DFT-LDA run on VPt4S3Se7 [Cm], Bi substituting for Pt (site 4 of 4), 25% Bi finished: average DOS within approximately ±0.4 eV of the Fermi level = 0.512 states/eV per atom, spin polarization around the Fermi energy = 31.61 %, M_tot per cell = 1.202 μB, largest atomic spin magnetic moment = 1.247 μB
r²SCAN+D3(BJ)-ATM run on (100)-oriented ZrPd7As2 surface [I4/mmm], 8.1 Å film finished: surface formation energy = 1.55 J/m2
MS0 run on B1 gallium nitride, Sb-for-Ga substitution (Sb_Ga), 1 in 27 (remark: doubtful: it includes the strain energy of another functional's geometry) finished: substitution energy E_sub = 2.93 eV
DFT (PBEsol) run on CoPS [Pmn21] (remark: doubtful: the gap is so narrow that the bands may be crossed or inverted) finished: theoretical band gap = 0.10 eV [experiment: CoPS (pyrite-type derivative, tetragonal): band gap = 0.4 eV (298 K)]
HSE06 hybrid DFT run on Rh4Ni [I4/m] (remark: doubtful: it includes the strain energy of another functional's geometry) finished: formation energy = 0.08 eV per atom
r2SCAN meta-GGA run on zirconium dioxide [Pca21], H-for-O substitution (H_O) (4-fold site), 6.25% H finished: cell length a = 5.281 Å, unit-cell parameter b = 5.091 Å, unit-cell parameter c = 5.082 Å, average distance from the dopant site to its 4 nearest neighbors = 2.226 Å, change in average atomic volume = -0.197 %
TM run on (100)-oriented CoPdP surface [P4/nmm], 5.3 Å film (remark: doubtful: it includes the strain energy of another functional's geometry) finished: surface formation energy = 2.12 J/m2
r2SCAN meta-GGA run on ordered Hf0.5Zr0.5Zn [P4/mmm], neutral Zn-on-Hf antisite (Zn_Hf), 32-atom cell finished: mean radial displacement of the defect's first coordination shell (positive outward) = -0.080 Å, maximum displacement of a host atom from its unrelaxed position = 0.080 Å
r2SCAN meta-GGA run on hexagonal hafnium diboride, Cr-for-Hf substitution (Cr_Hf), 1 in 8 (remark: doubtful) finished: average DOS within approximately ±0.4 eV of the Fermi level = 0.204 states/eV per atom, M_tot per cell = 0.000 μB, largest atomic spin magnetic moment = 0.000 μB, spin polarization around the Fermi energy = 54.77 %
BEEF-vdW run on VRuIrGa [F-43m] finished: average DOS within approximately ±0.2 eV of the Fermi level = 0.933 states/eV per atom, ⟨v_F⟩ = 1.528 10⁵ m/s, spin polarization around the Fermi energy = 84.43 %, largest atomic spin magnetic moment = 0.956 μB
r2SCAN meta-GGA run on (110)-oriented YSc2In2N5 surface [I4/mmm], 7.0 Å film finished: CBM depth below vacuum = 3.26 eV
BLYP run on Hf2CoNi6 [C2/m] (remark: doubtful: it includes the strain energy of another functional's geometry) finished: formation energy = -0.42 eV per atom
r²SCAN+SOC run on SrTl3 [Pm-3m], (111) surface, 16.9 Å film (remark: doubtful: the cells may differ in a second way, such as a distortion that only some of them made, so their differences needn't come from the stated change) finished: vacuum work function = 3.24 eV
r2SCAN meta-GGA run on Tl3CoCl5 [I4/mcm], Rb-for-Tl substitution (Rb_Tl) (8-fold site), 1 in 12 finished: M_tot per cell = 12 μB, largest atomic spin magnetic moment = 2.532 μB
DFT (PBEsol) run on Sn4S6SeTe [Cm], In-for-Sn substitution (In_Sn) (next to 5 S and 1 Te), 1 in 8 finished: substitution energy E_sub = 0.32 eV
DFT-LDA run on CuAsSe [Pnma], Si-for-As substitution (Si_As), 1 in 8 (remark: doubtful: it includes the strain energy of another functional's geometry) finished: substitution energy E_sub = -0.23 eV
HSE06 hybrid DFT run on cobalt carbodiimide [P63/mmc], neutral C vacancy (V_C), 32-atom cell, from the pure elements (remark: doubtful: it includes the strain energy of another functional's geometry) finished: energy of formation = 1.65 eV
DFT (PBEsol) run on RhNi4CuAl6 [Amm2], neutral Ni vacancy (V_Ni) (site 4 of 4), 24-atom cell, from the pure elements finished: energy of formation = 1.27 eV
r²SCAN+SOC run on Ta2WN3 [P-6m2] finished: average DOS within approximately ±0.4 eV of the Fermi level = 0.313 states/eV per atom
SOGGA run on AlB2-type zirconium diboride, Sb-for-Zr substitution (Sb_Zr), 1 in 8 finished: average DOS within approximately ±0.4 eV of the Fermi level = 0.162 states/eV per atom
N12 run on (10-11)-oriented Ni6ZnGa8 surface [R-3], 11.1 Å film (remark: doubtful: it includes the strain energy of another functional's geometry) finished: surface formation energy = 1.68 J/m2
MEAM (force field) run on Ti4Co [I4/m] (remark: doubtful: it relaxed to a cell whose proportions differ from the given one's by over 8%) finished: c44 = 71.66 GPa, ν_VRH = 0.349, longitudinal wave velocity of the polycrystalline aggregate = 5.804 km s⁻¹, shear sound speed (polycrystalline) = 2.795 km s⁻¹, Debye temperature Θ_D from the average sound velocity = 375.7 K
r2SCAN meta-GGA run on Ta7NbC8 [P2/m], B substituting for C (site 4 of 4), 1 in 16 finished: cell length a = 5.479 Å, unit-cell parameter b = 3.163 Å, unit-cell parameter c = 10.48 Å, average distance from the dopant site to its 6 nearest neighbors = 2.241 Å, change in average atomic volume = 0.509 %
MGGAC run on Hf3Pd2NiGaAl2, (010) film, about 12 Å thick ({10-10} on the underlying hexagonal axes), with Pt for the outermost Pd finished: average DOS within approximately ±0.2 eV of the Fermi level = 0.506 states/eV per atom